We ran DFT (r2SCAN) on MoCoB in Pnma and found that its width of the hyperbolic range of photon energy is 0.00 eV, its chroma C* is 4, its lightness L* is 81.7, its redness a* is 1, its yellowness b* is 4 and its ratio of the second-greatest to the greatest of the three principal plasma energies is 0.81.
When In₂BiAs in #115 is calculated with r2SCAN+rVV10, the width of the hyperbolic range of photon energy is 0.00 eV, the chroma C* is 0.0, the lightness L* is 68, the redness a* is 0.00, the yellowness b* is 0.1 and the share of sunlight that a flat surface absorbs is 59 %.
When NiAs-type ScTe in P63/mmc is calculated with DFT (r2SCAN), the width of the hyperbolic range of photon energy is 0.00 eV, the chroma C* is 9, the lightness L* is 56, the redness a* is 9, the yellowness b* is -2 and the least plasma energy over polarisations is 2.84 eV.
When Ti₂Te in #12 is calculated with DFT (r2SCAN), the width of the hyperbolic range of photon energy is 0.00 eV, the chroma C* is 3, the lightness L* is 72, the redness a* is 2, the yellowness b* is 2 and the least plasma energy over polarisations is 1.07 eV.
When Sc4SiS2 in Cmcm is calculated with DFT (r2SCAN), the width of the hyperbolic range of photon energy is 0.00 eV, the chroma C* is 2, the lightness L* is 69.4, the redness a* is -2, the yellowness b* is -1 and the least plasma energy over polarisations is 1.97 eV.
We ran r2SCAN+rVV10 on Ni₈Ge₂B₃ in #59 and found that its width of the hyperbolic range of photon energy is 0.00 eV, its chroma C* is 8, its lightness L* is 80, its redness a* is -2, its yellowness b* is 8 and its least plasma energy over polarisations is 2.62 eV.
When Ta5W2 in I4/mmm is calculated with DFT (r2SCAN), the width of the hyperbolic range of photon energy is 0.00 eV, the chroma C* is 1, the lightness L* is 75, the redness a* is 0.00, the yellowness b* is 0.0 and the least plasma energy over polarisations is 6.28 eV.
When Sm₂InGe₂ in #127 is calculated with r2SCAN+rVV10, the width of the hyperbolic range of photon energy is 0.00 eV, the chroma C* is 2, the lightness L* is 78, the redness a* is 2, the yellowness b* is 1 and the least plasma energy over polarisations is 3.19 eV.
We ran r2SCAN+rVV10 on Na₃Cd₁₁ in #71 and found that its width of the hyperbolic range of photon energy is 0.00 eV, its chroma C* is 2, its lightness L* is 90, its redness a* is 0.00, its yellowness b* is 2 and its least plasma energy over polarisations is 4.67 eV.
We ran DFT (r2SCAN) on VCoSb in F-43m and found that its width of the hyperbolic range of photon energy is 0.00 eV, its chroma C* is 4, its lightness L* is 75, its redness a* is 1, its yellowness b* is -4 and its least plasma energy over polarisations is 1.87 eV.
When Li₂PtIn in #216 is calculated with DFT (r2SCAN), the width of the hyperbolic range of photon energy is 0.00 eV, the chroma C* is 21, the lightness L* is 90, the redness a* is -4, the yellowness b* is 20 and the least plasma energy over polarisations is 7.26 eV.
We ran DFT (r2SCAN) on B2 NiSi in Pm-3m and found that its width of the hyperbolic range of photon energy is 0.00 eV, its chroma C* is 17, its lightness L* is 85.1, its redness a* is -2, its yellowness b* is 17 and its least plasma energy over polarisations is 5.88 eV.
We ran DFT (r2SCAN) on Ca₃ZnSi₂ in #11 and found that its width of the hyperbolic range of photon energy is 0.00 eV, its chroma C* is 1, its lightness L* is 76, its redness a* is -1, its yellowness b* is 1 and its share of sunlight that a flat surface absorbs is 52 %.
We ran DFT (r2SCAN) on Rh2HfSi in Fm-3m and found that its width of the hyperbolic range of photon energy is 0.00 eV, its chroma C* is 6, its lightness L* is 67, its redness a* is -1, its yellowness b* is -6 and its least plasma energy over polarisations is 4.10 eV.
When ordered ThGe₀.₅Si₀.₅ in #26 is calculated with DFT (r2SCAN), the width of the hyperbolic range of photon energy is 0.00 eV, the chroma C* is 7, the lightness L* is 79, the redness a* is -2, the yellowness b* is 6 and the least plasma energy over polarisations is 2.24 eV.
When Fe₇Co in #229 is calculated with DFT (r2SCAN), the width of the hyperbolic range of photon energy is 0.00 eV, the chroma C* is 1, the lightness L* is 77, the redness a* is 1, the yellowness b* is 0.0 and the least plasma energy over polarisations is 6.22 eV.
When Sc3SbSe2 in C2/c is calculated with DFT (r2SCAN), the width of the hyperbolic range of photon energy is 0.00 eV, the chroma C* is 4, the lightness L* is 61, the redness a* is -2, the yellowness b* is -4 and the least plasma energy over polarisations is 3.30 eV.
We ran r2SCAN+rVV10 on Bi₃SbTe₂ in #15 and found that its width of the hyperbolic range of photon energy is 0.00 eV, its chroma C* is 0.0, its lightness L* is 93.8, its redness a* is 0.00, its yellowness b* is 0.0 and its least plasma energy over polarisations is 5.77 eV.
We ran DFT (r2SCAN) on Ta5Se2 in I4/mmm and found that its width of the hyperbolic range of photon energy is 0.00 eV, its chroma C* is 10, its lightness L* is 76, its redness a* is -1, its yellowness b* is 10 and its least plasma energy over polarisations is 2.20 eV.
We ran DFT (r2SCAN) on Ta₅Ge₃ in #140 and found that its width of the hyperbolic range of photon energy is 0.00 eV, its chroma C* is 3, its lightness L* is 78, its redness a* is 1, its yellowness b* is 3 and its least plasma energy over polarisations is 2.32 eV.
We ran DFT (r2SCAN) on La₃BiO₂ in #139 and found that its width of the hyperbolic range of photon energy is 0.00 eV, its chroma C* is 16, its lightness L* is 59, its redness a* is -4, its yellowness b* is -16 and its least plasma energy over polarisations is 2.42 eV.
We ran DFT (r2SCAN) on NbMo₅ in #65 and found that its width of the hyperbolic range of photon energy is 0.00 eV, its chroma C* is 1, its lightness L* is 82, its redness a* is 0.00, its yellowness b* is -1 and its least plasma energy over polarisations is 7.45 eV.
We ran r2SCAN+rVV10 on Nd4AsTe3 in Cmmm and found that its width of the hyperbolic range of photon energy is 0.00 eV, its chroma C* is 9, its lightness L* is 52, its redness a* is 4, its yellowness b* is -8 and its least plasma energy over polarisations is 3.08 eV.
When HfNi₂B₂ in #139 is calculated with DFT (r2SCAN), the width of the hyperbolic range of photon energy is 0.00 eV, the chroma C* is 10, the lightness L* is 80, the redness a* is 1, the yellowness b* is 10 and the least plasma energy over polarisations is 3.87 eV.
When CoHf₆N₄ in #63 is calculated with r2SCAN+rVV10, the width of the hyperbolic range of photon energy is 0.00 eV, the chroma C* is 6, the lightness L* is 78, the redness a* is 1, the yellowness b* is 6 and the least plasma energy over polarisations is 2.31 eV.
We ran DFT (r2SCAN) on Pr₂AgSi₃ in #191 and found that its width of the hyperbolic range of photon energy is 0.00 eV, its chroma C* is 9, its lightness L* is 76, its redness a* is 3, its yellowness b* is 9 and its least plasma energy over polarisations is 2.53 eV.
We ran DFT (r2SCAN) on Y₅Si₃ in #193 and found that its width of the hyperbolic range of photon energy is 0.00 eV, its chroma C* is 3, its lightness L* is 73, its redness a* is 2, its yellowness b* is -2 and its least plasma energy over polarisations is 1.73 eV.
We ran r2SCAN+rVV10 on Sr₂Au₃As in #44 and found that its width of the hyperbolic range of photon energy is 0.38 eV, its chroma C* is 7, its lightness L* is 73, its redness a* is -5, its yellowness b* is -5 and its least plasma energy over polarisations is 0.88 eV.
We ran DFT (r2SCAN) on Sb₁₀S₃ in #166 and found that its width of the hyperbolic range of photon energy is 0.00 eV, its chroma C* is 2, its lightness L* is 81, its redness a* is 1, its yellowness b* is -2 and its share of sunlight that a flat surface absorbs is 44 %.
When TmCo₂Ga₃ in #63 is calculated with DFT (r2SCAN), the width of the hyperbolic range of photon energy is 0.00 eV, the chroma C* is 4, the lightness L* is 74, the redness a* is 1, the yellowness b* is 4 and the least plasma energy over polarisations is 2.78 eV.
We ran DFT (r2SCAN) on ZrInAl in #141 and found that its width of the hyperbolic range of photon energy is 0.00 eV, its chroma C* is 3, its lightness L* is 77, its redness a* is -2, its yellowness b* is 2 and its least plasma energy over polarisations is 3.06 eV.
We ran DFT (r2SCAN) on SrPt6As2 in Pa-3 and found that its width of the hyperbolic range of photon energy is 0.00 eV, its chroma C* is 3, its lightness L* is 77, its redness a* is 1, its yellowness b* is 3 and its least plasma energy over polarisations is 1.85 eV.